Formula  Symmetry  Case  Functional  Remark  Result
Nb₂S₃Se₇Sn₃  P3m1  -  MS-B86bl  -  density of states within about 0.4 eV of the Fermi level 0.304 states/eV per atom
AuPd₂Sn  Pmmm  -  r²SCAN  -  density of states within about 0.4 eV of the Fermi level 0.480 states/eV per atom
Al₃Ga₃N₄Sb₂  P3m1  -  SCAN  -  density of states within about 0.4 eV of the Fermi level 0.188 states/eV per atom
In₂O₄Sr₃Te₂  R3̄m  P = 3 GPa  HSE06+D3(BJ)  doubtful: it relaxed to a cell whose proportions differ from the given one's by over 8%  density of states within about 0.4 eV of the Fermi level 0.162 states/eV per atom
Ge₄Hf₃Pd₄Zr  Cm  -  GGA-PBEsol  -  density of states within about 0.4 eV of the Fermi level 0.270 states/eV per atom
MgMnCoPt  P-42m  -  GGA-PBEsol  -  density of states within about 0.4 eV of the Fermi level 0.813 states/eV per atom; spin polarisation near the Fermi level 19.56 %; largest spin moment on one atom 3.117 μB
In₂Ir  Fddd  biaxially strained by +3% in the (001) plane  GGA-PBEsol  -  density of states within about 0.4 eV of the Fermi level 0.557 states/eV per atom; energy relative to the unstrained cell 22.62 meV/atom; mean in-plane stress, positive in tension 5.785 GPa
AuCoNi₂Se₈  C2/m  -  LDA  -  density of states within about 0.4 eV of the Fermi level 0.528 states/eV per atom
TaTi₂  P6₃/mmc  -  vdW-DF3-opt1  -  density of states within about 0.4 eV of the Fermi level 1.655 states/eV per atom
AgAu₂CaIn₃Y₂  Imm2  -  GGA-PBEsol  -  density of states within about 0.4 eV of the Fermi level 0.443 states/eV per atom; energy relative to the Amm2 order -2.347 meV/atom
AlCoLiNb  P4₂/mmc  -  MS0  -  density of states within about 0.4 eV of the Fermi level 0.382 states/eV per atom; spin polarisation near the Fermi level -15.04 %; largest spin moment on one atom 1.260 μB
CrWN2  Cm  -  r²SCAN  -  density of states within about 0.4 eV of the Fermi level 0.360 states/eV per atom; largest spin moment on one atom 2.903 μB
Co₆Hf₂Sc₃Ta  Cmmm  -  r²SCAN  -  density of states within about 0.4 eV of the Fermi level 0.405 states/eV per atom; spin polarisation near the Fermi level 63.95 %; shear modulus (Hill average) 80.08 GPa; Young's modulus (Hill average) 200.7 GPa; largest spin moment on one atom 1.271 μB; Poisson's ratio (Hill average) 0.253
tin ditelluride (SnTe₂)  Pa3̄  -  GGA-PBEsol  doubtful  density of states within about 0.4 eV of the Fermi level 0.570 states/eV per atom
Ca2LaYAl4Si4  C2/m  -  HSE  -  density of states within about 0.4 eV of the Fermi level 0.329 states/eV per atom
Ge₇Si₂Sn₃  Cm  -  rev-vdW-DF2  -  density of states within about 0.4 eV of the Fermi level 0.134 states/eV per atom
AsPd₂Te₃  P3̄m1  -  rev-vdW-DF2  -  density of states within about 0.4 eV of the Fermi level 0.403 states/eV per atom
CoPdB2  P21/c  -2% uniaxial strain along [010]  GGA-PBEsol  -  density of states within about 0.4 eV of the Fermi level 0.444 states/eV per atom; energy relative to the unstrained cell 2.333 meV/atom; uniaxial stress, positive in tension -4.433 GPa
In₁₂Mn  Im3̄  -  r²SCAN  -  density of states within about 0.4 eV of the Fermi level 0.452 states/eV per atom; spin polarisation near the Fermi level -10.29 %; largest spin moment on one atom 4.055 μB
WMoRuCo5  P1  -  GGA-PBEsol  -  density of states within about 0.4 eV of the Fermi level 0.900 states/eV per atom; energy relative to the Amm2 order -0.010 meV/atom
Hf₂Ir₃Ru₃Sc₃Zr  Imm2  biaxially strained by -2.25% in the (010) plane  HSE  -  density of states within about 0.4 eV of the Fermi level 0.172 states/eV per atom
Nb₂Se₅  C2/m  -  r²SCAN  -  density of states within about 0.4 eV of the Fermi level 0.328 states/eV per atom
Pt₄SSe₆Te  P3m1  -  BEEF-vdW  -  density of states within about 0.4 eV of the Fermi level 0.285 states/eV per atom
Mo6Pt7  R-3m  -  HISS  -  density of states within about 0.4 eV of the Fermi level 0.539 states/eV per atom